First-principles data

monoclinic phosphoryl dibromide fluoride (POBr2F) (P2_1/c) | HSE06+D3 | net magnetic moment μ: 0.0 μB per atom
cubic Sc4Ir7Ge6 (Im-3m) | r2SCAN | net magnetic moment μ: 0.0 μB per atom
orthorhombic HfMoO4 (Cmmm) | r2SCAN0 (remark: the magnetic order is undecided) | net magnetic moment μ: 0.3 μB per atom
monoclinic Hf3ZrN (C2/m) | r2SCAN | net magnetic moment μ: 0.0 μB per atom
tetragonal Ba3Ru2O7 (I4/mmm) | r2SCAN (remark: the magnetic order is undecided) | net magnetic moment μ: 0.3 μB per atom
tetragonal Sr3CaCl4F4 (P4mm) | r2SCAN | net magnetic moment μ: 0.0 μB per atom
tetragonal ZnGa2GeN4 (I-42m) | r2SCAN+rVV10 | net magnetic moment μ: 0.0 μB per atom
tetragonal Mn4Fe2Ga3 (I4/mmm) | r2SCAN | net magnetic moment μ: 0.5 μB per atom
monoclinic AgCr3O8 (C2/m) | r2SCAN+U | net magnetic moment μ: 0.0 μB per atom
Mg2SnS4 (Pnma) | r2SCAN | net magnetic moment μ: 0.0 μB per atom
rhombohedral Sc3GaO6 (R-3) | r2SCAN | net magnetic moment μ: 0.0 μB per atom
SrCa2Sb2 (P-3m1) | r2SCAN+rVV10 | net magnetic moment μ: 0.0 μB per atom